DFT results

At the GGA-PBEsol level, layered hexagonal (held flat) AlN with In on 8.33% of the cation sites (clamped to the wurtzite phase's (0001) plane at 0% biaxial strain, one quasi-random Al44In4N48 cell) (remark: not checked against measurements) shows a lattice constant a of 3.146 Å and a lattice constant c of 4.526 Å.
According to DFT-LDA, Y/Ta co-substituted Pca2₁ ZrO2 (Y on 6.25% of cation sites, Ta on 6.25% of cation sites) (stress-free, one quasi-random Zr28Y2Ta2O64 cell) (remark: not checked against measurements) has a lattice constant a of 5.216 Å, a lattice constant b of 5.024 Å and a lattice constant c of 5.039 Å.
At the optB88-vdW level, BN (boron nitride) (P6_3/mmc) (layered hexagonal structure) shows a lattice constant a of 2.511 Å and a lattice constant c of 6.591 Å.
At the DFT-LDA level, HfO2:Ce (Pca2₁, Ce on 6.25% of cation sites) ((111) film at -2% biaxial strain, one quasi-random Hf30Ce2O64 cell) (remark: not checked against measurements) shows a lattice constant a of 5.150 Å, a lattice constant b of 4.975 Å and a lattice constant c of 5.003 Å.
At the DFT-LDA level, gallium- and scandium-doped Pca2_1 ZrO2 with the two dopants on 6.25% and 6.25% of the cation sites respectively and 3.12% of the O sites vacant for charge compensation (stress-free, one quasi-random Zr28Ga2Sc2O62 cell) (remark: not checked against measurements; the polar phase is strongly distorted) shows a lattice constant a of 5.192 Å, a lattice constant b of 5.017 Å and a lattice constant c of 5.030 Å.
According to r2SCAN meta-GGA, gadolinium-doped wurtzite GaN (50% of cation sites) (stress-free, one quasi-random Ga24Gd24N48 cell) (remark: not checked against measurements) has a lattice constant a of 3.592 Å and a lattice constant c of 5.311 Å.
According to r2SCAN+rVV10, the 180° domain wall on (11-20) in wurtzite Al0.583Sc0.417N (the armchair inversion boundary, one random arrangement of 240 sites) has a lattice constant a (of a single domain) of 3.317 Å and a lattice constant c (of a single domain) of 4.935 Å.
At the DFT-LDA level, planar-constrained hexagonal h-Al0.75Sc0.25N with 8.33% of the cations replaced by Ga (stress-free, one quasi-random Al32Sc12Ga4N48 cell) shows a lattice constant a of 3.377 Å and a lattice constant c of 4.232 Å.
At the r2SCAN meta-GGA level, NaTl (P63/mmc) shows a lattice constant a of 5.162 Å and a lattice constant c of 10.281 Å.
At the GGA-PBEsol level, hexagonal Al0.75Sc0.25N (layered, basal planes fixed flat) with 12.5% Ca cation-site occupancy and a compensating N-site vacancy fraction of 4.17% (stress-free, one quasi-random Al30Sc12Ca6N46 cell) (remark: not checked against measurements; an electronic state is unsure) shows a lattice constant a of 3.490 Å and a lattice constant c of 4.314 Å.
According to r2SCAN+rVV10, Lu-doped anatase TiO2 with 1 Lu on the Ti sublattice and 1 H at interstitial sites per 8 f.u. (lowest arrangement found, stress-free, space group Cm, the ideal anatase cell's axes a ≤ b) (remark: not checked against measurements) has a lattice constant a of 3.783 Å, a lattice constant b of 3.812 Å, a lattice constant c of 9.890 Å, a volume per formula unit of 35.65 Å³ and a largest deviation of a cell angle from 90° of 0.3 degrees.
According to DFT-LDA, polar orthorhombic (Pca21) Hf0.5Zr0.5O2 with Lu on 18.8% of the cation sites and compensating vacancies on 4.69% of the O sites (stress-free, one quasi-random Hf13Zr13Lu6O61 cell) (remark: not checked against measurements; the polar phase is strongly distorted) has a lattice constant a of 5.178 Å, a lattice constant b of 5.035 Å and a lattice constant c of 5.071 Å.